Si (110)/Ti3AlC2 interface by r2SCAN → areal energy density of the interface -0.93 J m-2
Pm-3m BaZrO3 (100)/Pnma Ca2Si (100) junction by r²SCAN+rVV10 → ideal work of separation (W_sep) 1.78 J m-2, shortest interfacial contact distance 2.36 angstrom, dipole potential step across the interface 0.02 eV
Cmc21 BaZnF4 (010) on top of Pbcn MgTe2O5 (001) by r²SCAN+rVV10 with HSE06 band edges → valence band offset of BaZnF4 with respect to MgTe2O5 -3.55 eV, conduction band offset of BaZnF4 with respect to MgTe2O5 0.35 eV
MnSi on Si(110), with segregated Se by r²SCAN with HSE06 band edges (remark: this method failed its lab check) → Schottky barrier Φn 0.25 eV, Schottky barrier Φp 0.87 eV
ZnSe (110)/TiN interface by r2SCAN → areal energy density of the interface 1.29 J m-2
interface between PbTl and amorphous Al2O3 by r2SCAN (remark: a learned potential made the glass) → Φm of the separated electrode 3.541 eV, work of separation W_sep without relaxation 0.291 J m-2
Pnma MoO3 (100)/Fm-3m GeTe (100) junction by r²SCAN+rVV10 → ideal work of separation (W_sep) 0.47 J m-2, shortest interfacial contact distance 1.89 angstrom, dipole potential step across the interface 2.24 eV
R-3m Bi2GeTe4 (0001)/Pnma SrV2O6 (100) junction by r²SCAN+rVV10 → ideal work of separation (W_sep) 0.17 J m-2, shortest interfacial contact distance 2.89 angstrom, dipole potential step across the interface -1.47 eV
P-4m2 AlGaAs2 (112) [zincblende (110)] on top of R32 Ga7Te10 (01-12) by r²SCAN+rVV10 with HSE06 band edges → valence band offset of AlGaAs2 with respect to Ga7Te10 -0.30 eV, conduction band offset of AlGaAs2 with respect to Ga7Te10 -0.04 eV
KNb0.75Sb0.25O3/KTaO3 interface (substrate: KNb0.75Sb0.25O3(001)) by a dielectric-dependent hybrid + SOC (remark: this method failed a lab check: barrier for electrons) → conduction band offset of KTaO3 with respect to KNb0.75Sb0.25O3 0.576 eV
P-3m1 TiS2 (0001) on top of P-3c1 Mg4Ta2O9 (0001) by r²SCAN+rVV10 with HSE06 band edges → valence band offset of TiS2 with respect to Mg4Ta2O9 0.71 eV, conduction band offset of TiS2 with respect to Mg4Ta2O9 -4.56 eV
Fm-3m ThSe (100)/P4/nmm ThOTe (001) junction by r²SCAN+rVV10 → shortest interfacial contact distance 3.25 angstrom, dipole potential step across the interface -1.74 eV